compound; space group; system; theory; remark; result
ZnGaInO4; #10; osmium substitutional on gallium (Os_Ga), cation-ordered phase, lowest-total-energy configuration at each defect charge; DD-r2SCAN; "the supercell may bias an open shell's anisotropy; not checked against measurements"; "lowest principal value of the elastic dipole (positive if it expands the crystal) (charge +3, Fermi level at the valence band top) 9.5 eV; middle principal value of the elastic dipole (positive if it expands the crystal) (charge +3, Fermi level at the valence band top) 14.7 eV; highest principal value of the elastic dipole (positive if it expands the crystal) (charge +3, Fermi level at the valence band top) 24.1 eV"
ZnO; -; hydrogen–nitrogen complex (H_i–N_O), charge-state-specific ground-state geometry; HSEsol; not checked against measurements; "lowest principal value of the elastic dipole (positive if it expands the crystal) (charge 0) -0.3 eV; middle principal value of the elastic dipole (positive if it expands the crystal) (charge 0) 3.9 eV; highest principal value of the elastic dipole (positive if it expands the crystal) (charge 0) 4.5 eV"
3C-SiC; -; interstitial indium atom (In_i), in the most stable geometry along its diffusion pathway; HSE06 hybrid DFT; not checked against measurements; "lowest principal value of the elastic dipole (positive if it expands the crystal) (charge +3, Fermi level at the valence band top) 21.5 eV; middle principal value of the elastic dipole (positive if it expands the crystal) (charge +3, Fermi level at the valence band top) 27.7 eV; highest principal value of the elastic dipole (positive if it expands the crystal) (charge +3, Fermi level at the valence band top) 29.5 eV"
corundum (Al2O3); -; hydrogen–vacancy complex (H_i–V_Al), charge-state-specific ground-state geometry; HSEsol; "the supercell may bias an open shell's anisotropy; not checked against measurements"; "lowest principal value of the elastic dipole (positive if it expands the crystal) (charge -1, Fermi level at the valence band top) 2.8 eV; middle principal value of the elastic dipole (positive if it expands the crystal) (charge -1, Fermi level at the valence band top) 5.8 eV; highest principal value of the elastic dipole (positive if it expands the crystal) (charge -1, Fermi level at the valence band top) 7.9 eV"
beta-Si3N4; P63/m; Y on Si's site, in its lowest form at each charge; HSE06 hybrid DFT; "the supercell may bias an open shell's anisotropy; not checked against measurements"; "lowest principal value of the elastic dipole (positive if it expands the crystal) (charge 0) 21.0 eV; middle principal value of the elastic dipole (positive if it expands the crystal) (charge 0) 29.1 eV; highest principal value of the elastic dipole (positive if it expands the crystal) (charge 0) 33.0 eV"
beta-Ga2O3; -; vacancy–nitrogen complex (V_Ga–N_O), charge-state-specific ground-state geometry; r2SCAN meta-GGA; not checked against measurements; "lowest principal value of the elastic dipole (positive if it expands the crystal) (charge +4, Fermi level at the valence band top) 1.2 eV; middle principal value of the elastic dipole (positive if it expands the crystal) (charge +4, Fermi level at the valence band top) 3.2 eV; highest principal value of the elastic dipole (positive if it expands the crystal) (charge +4, Fermi level at the valence band top) 7.6 eV"
tetragonal GeO2; -; aluminum substitutional on germanium (Al_Ge), charge-state-specific ground-state geometry; DD-r2SCAN; not checked against measurements; "lowest principal value of the elastic dipole (positive if it expands the crystal) (charge -1, Fermi level at the valence band top) -1.8 eV; middle principal value of the elastic dipole (positive if it expands the crystal) (charge -1, Fermi level at the valence band top) -0.7 eV; highest principal value of the elastic dipole (positive if it expands the crystal) (charge -1, Fermi level at the valence band top) 2.4 eV"
AlN; -; carbon substitutional on aluminum (C_Al), charge-state-specific ground-state geometry; HSE06 hybrid DFT; not checked against measurements; "lowest principal value of the elastic dipole (positive if it expands the crystal) (charge 0) -13.9 eV; middle principal value of the elastic dipole (positive if it expands the crystal) (charge 0) -13.5 eV; highest principal value of the elastic dipole (positive if it expands the crystal) (charge 0) 2.5 eV"
ZrHfO4; #7; antimony substitutional on hafnium (Sb_Hf), ordered alloy, lowest-energy configuration for each charge state; DD-r2SCAN; not checked against measurements; "lowest principal value of the elastic dipole (positive if it expands the crystal) (charge +1, Fermi level at the valence band top) -5.0 eV; middle principal value of the elastic dipole (positive if it expands the crystal) (charge +1, Fermi level at the valence band top) 0.4 eV; highest principal value of the elastic dipole (positive if it expands the crystal) (charge +1, Fermi level at the valence band top) 7.7 eV"
zinc-blende BN; -; cobalt substitutional on boron (Co_B), charge-state-specific ground-state geometry; DD-r2SCAN; "the spin is unsure; not checked against measurements"; "lowest principal value of the elastic dipole (positive if it expands the crystal) (charge 0) 15.1 eV; middle principal value of the elastic dipole (positive if it expands the crystal) (charge 0) 25.1 eV; highest principal value of the elastic dipole (positive if it expands the crystal) (charge 0) 25.1 eV"
wurtzite GaN; P63mc; interstitial F next to interstitial H, in its lowest form at each charge; HSE06 hybrid DFT; not checked against measurements; "lowest principal value of the elastic dipole (positive if it expands the crystal) (charge 0) 10.9 eV; middle principal value of the elastic dipole (positive if it expands the crystal) (charge 0) 11.7 eV; highest principal value of the elastic dipole (positive if it expands the crystal) (charge 0) 24.5 eV"
MgO; Fm-3m; Na on Mg's site next to a vacancy of Mg, in its lowest form at each charge; r2SCAN meta-GGA; "the supercell may bias an open shell's anisotropy; not checked against measurements"; "lowest principal value of the elastic dipole (positive if it expands the crystal) (charge 0) 3.0 eV; middle principal value of the elastic dipole (positive if it expands the crystal) (charge 0) 6.2 eV; highest principal value of the elastic dipole (positive if it expands the crystal) (charge 0) 8.6 eV"
ferroelectric orthorhombic HfO2; -; hydrogen–vacancy complex (H_i–V_Hf), charge-state-specific ground-state geometry; r2SCAN meta-GGA; not checked against measurements; "lowest principal value of the elastic dipole (positive if it expands the crystal) (charge -3, Fermi level at the valence band top) 4.2 eV; middle principal value of the elastic dipole (positive if it expands the crystal) (charge -3, Fermi level at the valence band top) 11.6 eV; highest principal value of the elastic dipole (positive if it expands the crystal) (charge -3, Fermi level at the valence band top) 14.1 eV"
Si; -; substitutional nitrogen impurity (N_Si), charge-state-specific ground-state geometry; DD-r2SCAN; -; "lowest principal value of the elastic dipole (positive if it expands the crystal) (charge -1, Fermi level at the valence band top) -20.3 eV; middle principal value of the elastic dipole (positive if it expands the crystal) (charge -1, Fermi level at the valence band top) -20.3 eV; highest principal value of the elastic dipole (positive if it expands the crystal) (charge -1, Fermi level at the valence band top) 1.0 eV"
diamond (C); -; substitutional sulfur impurity (S_C), charge-state-specific ground-state geometry; r2SCAN meta-GGA; -; "lowest principal value of the elastic dipole (positive if it expands the crystal) (charge +1, Fermi level at the valence band top) 18.8 eV; middle principal value of the elastic dipole (positive if it expands the crystal) (charge +1, Fermi level at the valence band top) 25.4 eV; highest principal value of the elastic dipole (positive if it expands the crystal) (charge +1, Fermi level at the valence band top) 25.4 eV"
anatase TiO2; -; interstitial cobalt atom (Co_i), in the most stable geometry along its diffusion pathway; r2SCAN meta-GGA; "a rival form or path lies close; the supercell may bias an open shell's anisotropy; not checked against measurements"; "lowest principal value of the elastic dipole (positive if it expands the crystal) (charge +3, Fermi level at the valence band top) 10.6 eV; middle principal value of the elastic dipole (positive if it expands the crystal) (charge +3, Fermi level at the valence band top) 14.9 eV; highest principal value of the elastic dipole (positive if it expands the crystal) (charge +3, Fermi level at the valence band top) 15.3 eV"